Simulation summary

| compound | case | theory | remark | result |
|---|---|---|---|---|
| gas-phase ligand exchange MoHCp(CO)3 + SiH3N(CH3)2 → Mo(N(CH3)2)Cp(CO)3 + SiH4 | - | ωB97M-V//ωB97X-D3(BJ) | not checked against measurements | enthalpy of reaction at 298 K 124.8 kJ mol⁻¹; reaction Gibbs energy Δ$_r$G at 100 °C and 1 bar 138.3 kJ mol⁻¹; reaction Gibbs energy Δ$_r$G at 200 °C and 1 bar 142.1 kJ mol⁻¹; reaction Gibbs energy Δ$_r$G at 300 °C and 1 bar 145.9 kJ mol⁻¹; reaction Gibbs energy Δ$_r$G at 400 °C and 1 bar 149.7 kJ mol⁻¹ |
| the gas-phase protolysis Rh(Me-amd)(CO)2 + N2H4 → Rh(NH2NH)(CO)2 + HMe-amd | HMe-amd: N,N'-dimethylacetamidine, Me-amd: N,N'-dimethylacetamidinate | ωB97M-V//ωB97X-D3(BJ) | this method missed its lab check on transition metals' reaction enthalpies | enthalpy of reaction at 298 K 39.2 kJ mol⁻¹; reaction Gibbs energy Δ$_r$G at 100 °C and 1 bar 30.3 kJ mol⁻¹; reaction Gibbs energy Δ$_r$G at 200 °C and 1 bar 26.9 kJ mol⁻¹; reaction Gibbs energy Δ$_r$G at 300 °C and 1 bar 23.3 kJ mol⁻¹; reaction Gibbs energy Δ$_r$G at 400 °C and 1 bar 19.5 kJ mol⁻¹ |
| bimolecular gas-phase insertion step GeH$_2$ + WO$_2$Cl$_2$ → WO$_2$(GeH$_2$Cl)Cl | - | PBE0-D3(BJ)//ωB97X-D3(BJ) | the same calculation in ωB97M-V missed its lab check on transition metals' reaction enthalpies | enthalpy of reaction at 298 K -137.9 kJ mol⁻¹ |
| gas-phase reaction of MoCl$_4$ with GeH$_4$ giving the oxidative-addition product MoH(GeH$_3$)Cl$_4$ | - | PBE0-D3(BJ)//ωB97X-D3(BJ) | the same calculation in ωB97M-V missed its lab check on transition metals' reaction enthalpies | enthalpy of reaction at 298 K 113.5 kJ mol⁻¹ |
| abstraction reaction ReF$_6$ + SiCl$_3$ → ReF$_5$ + SiCl$_3$F in the gas phase | - | ωB97M-V//ωB97X-D3(BJ) | this method missed its lab check on transition metals' reaction enthalpies; strong spin-orbit coupling is left out | enthalpy of reaction at 298 K -285.9 kJ mol⁻¹; reaction Gibbs energy Δ$_r$G at 100 °C and 1 bar -286.5 kJ mol⁻¹; reaction Gibbs energy Δ$_r$G at 200 °C and 1 bar -286.8 kJ mol⁻¹; reaction Gibbs energy Δ$_r$G at 300 °C and 1 bar -287.1 kJ mol⁻¹; reaction Gibbs energy Δ$_r$G at 400 °C and 1 bar -287.5 kJ mol⁻¹ |
| ligand redistribution PtF$_6$(g) + GeH$_4$(g) → PtHF$_5$(g) + GeH$_3$F(g) | - | ωB97M-V//ωB97X-D3(BJ) | not checked against measurements; a species has a lower, rearranged form; strong spin-orbit coupling is left out | enthalpy of reaction at 298 K -164.4 kJ mol⁻¹; reaction Gibbs energy Δ$_r$G at 100 °C and 1 bar -184.8 kJ mol⁻¹; reaction Gibbs energy Δ$_r$G at 200 °C and 1 bar -190.1 kJ mol⁻¹; reaction Gibbs energy Δ$_r$G at 300 °C and 1 bar -195.5 kJ mol⁻¹; reaction Gibbs energy Δ$_r$G at 400 °C and 1 bar -200.7 kJ mol⁻¹ |
| WBr5 + HI → WBr4I + HBr (gas-phase protonolysis) | - | CCSD(T)//ωB97X-D3(BJ) | the same calculation in ωB97M-V missed its lab check on transition metals' reaction enthalpies; strong spin-orbit coupling is left out | enthalpy of reaction at 298 K -3.3 kJ mol⁻¹ |
| gas-phase reaction Ni(tmeda)Cl$_2$ + Cl → Ni(CH$_3$N(CH$_2$)CH$_2$CH$_2$N(CH$_3$)CH$_3$)Cl$_2$ + HCl | tmeda: tetramethylethylenediamine | PBE0-D3(BJ)//ωB97X-D3(BJ) | the same calculation in ωB97M-V missed its lab check on transition metals' reaction enthalpies; spin-contaminated | enthalpy of reaction at 298 K -91.4 kJ mol⁻¹ |
| abstraction reaction Ni(dmap)2 + CH$_3$ -> Ni(CH$_3$N(CH$_3$)CHCH(CH$_3$)O)(dmap) + CH$_4$ (gas phase) | dmap: 1-dimethylamino-2-propoxide | r2SCAN-D4//ωB97X-D3(BJ) (ωB97X-V for some structures) | the same calculation in ωB97M-V missed its lab check on transition metals' reaction enthalpies; spin-contaminated | enthalpy of reaction at 298 K -77.9 kJ mol⁻¹ |
| gas-phase reaction Si(CH$_3$)$_4$ + CH$_3$OH → Si(CH$_3$)$_3$(OCH$_3$) + CH$_4$ | - | ωB97M-V//ωB97X-D3(BJ) | - | enthalpy of reaction at 298 K -109.0 kJ mol⁻¹; reaction Gibbs energy Δ$_r$G at 100 °C and 1 bar -107.8 kJ mol⁻¹; reaction Gibbs energy Δ$_r$G at 200 °C and 1 bar -106.8 kJ mol⁻¹; reaction Gibbs energy Δ$_r$G at 300 °C and 1 bar -105.7 kJ mol⁻¹; reaction Gibbs energy Δ$_r$G at 400 °C and 1 bar -104.4 kJ mol⁻¹ |
| the gas-phase silylation Hf(N(CH3)2)4 + Si2H6 → Hf(N(CH3)2)3(SiH3) + SiH3N(CH3)2 | - | PW6B95-D3(BJ)//ωB97X-D3(BJ) | not checked against measurements | enthalpy of reaction at 298 K 31.8 kJ mol⁻¹ |
| addition reaction MoO$_2$Cl$_2$ + H$_2$S → MoO(OH)(SH)Cl$_2$ in the gas phase | - | PBE0-D3(BJ)//ωB97X-D3(BJ) | not checked against measurements | enthalpy of reaction at 298 K 10.5 kJ mol⁻¹ |
| Sn(N(CH$_3$)$_2$)4 + Si$_2$H$_6$ → SnH(N(CH$_3$)$_2$)3 + CH$_3$N(CH$_3$)SiH$_2$SiH$_3$ (gas phase) | - | ωB97M-V//ωB97X-D3(BJ) | not checked against measurements | enthalpy of reaction at 298 K -38.0 kJ mol⁻¹; reaction Gibbs energy Δ$_r$G at 100 °C and 1 bar -53.7 kJ mol⁻¹; reaction Gibbs energy Δ$_r$G at 200 °C and 1 bar -58.0 kJ mol⁻¹; reaction Gibbs energy Δ$_r$G at 300 °C and 1 bar -62.3 kJ mol⁻¹; reaction Gibbs energy Δ$_r$G at 400 °C and 1 bar -66.6 kJ mol⁻¹ |
| gas-phase protolysis Sc(N(CH$_3$)$_2$)3 + N$_2$H$_4$ → Sc(N(CH$_3$)$_2$)2(NH$_2$NH) + HN(CH$_3$)$_2$ | - | ωB97M-V//ωB97X-D3(BJ) | this method missed its lab check on transition metals' reaction enthalpies | enthalpy of reaction at 298 K -52.2 kJ mol⁻¹; reaction Gibbs energy Δ$_r$G at 100 °C and 1 bar -59.2 kJ mol⁻¹; reaction Gibbs energy Δ$_r$G at 200 °C and 1 bar -61.3 kJ mol⁻¹; reaction Gibbs energy Δ$_r$G at 300 °C and 1 bar -63.6 kJ mol⁻¹; reaction Gibbs energy Δ$_r$G at 400 °C and 1 bar -65.9 kJ mol⁻¹ |
| gas-phase reaction CH2CCHCHCHCCH → CH2CCHCCCCH + H2 | - | r2SCAN-D4//PBE0-D3(BJ) | not checked against measurements | reaction enthalpy at 298 K 177.4 kJ mol⁻¹ |
| gas-phase ligand exchange TiH(N(CH3)2)2Cl + SiH4 → TiH2(N(CH3)2)2 + SiH3Cl | - | PW6B95-D3(BJ)//ωB97X-D3(BJ) | not checked against measurements | enthalpy of reaction at 298 K 133.4 kJ mol⁻¹ |